Compound & Symmetry & System & Functional & Theoretical band gap [eV] \\
\hline
Ni₆SiGe & P4/mmm, No. 123 & ordering with P4/mmm symmetry, 33% of pairs unlike & r2SCAN & 0.0 \\